DFT results

Compound	Case	Functional	Remark	Result
amorphous TiSi with one Ti atom replaced by B	arithmetic mean over sites	PBEsol on r²SCAN geometries	not checked against measurements; a learned potential made the glass; sites were chosen for an easy hop of the host's atom	activation barrier for a jump into an adjacent vacant Ti site 1.08 eV
Y on Ti's site in amorphous Ti35Al15N50	mean over sites	RPBE on r²SCAN geometries	not checked against measurements; a learned potential made the glass; other atoms move most in some hops; some hops end in hardly any well; only 2 sites gave a value; sites were chosen for an easy hop of the host's atom	activation barrier for a jump into an adjacent vacant Ti site 0.40 eV
Pd on Ti's site in amorphous TiB2	mean over sites	r2SCAN	not checked against measurements; a learned potential made the glass; some hops end in hardly any well; sites were chosen for an easy hop of the host's atom	activation barrier for a jump into an adjacent vacant Ti site 0.83 eV
amorphous Ti₃₈B₂₅N₃₇ with one Ti atom replaced by Sb	arithmetic mean over sites	r2SCAN	not checked against measurements; a learned potential made the glass; sites were chosen for an easy hop of the host's atom	activation barrier for a jump into an adjacent vacant Ti site 0.96 eV
Bi on Ti's site in amorphous TiSi	mean over sites	PBEsol on r²SCAN geometries	not checked against measurements; a learned potential made the glass; some hops end in hardly any well; only 2 sites gave a value; sites were chosen for an easy hop of the host's atom	activation barrier for a jump into an adjacent vacant Ti site 0.32 eV
amorphous Ti₃₈B₂₅N₃₇ with one Ti atom replaced by Re	arithmetic mean over sites	r2SCAN	not checked against measurements; a learned potential made the glass; the electronic state varies in some hops; sites were chosen for an easy hop of the host's atom	activation barrier for a jump into an adjacent vacant Ti site 2.19 eV; activation energy offset from titanium self-diffusion by vacancy hopping (migration energy difference minus vacancy binding energy) 1.16 eV
amorphous TiB₂ with one Ti atom replaced by Ge	arithmetic mean over sites	r2SCAN	not checked against measurements; a learned potential made the glass; some hops end in hardly any well; other atoms move most in some hops; sites were chosen for an easy hop of the host's atom	activation barrier for a jump into an adjacent vacant Ti site 0.78 eV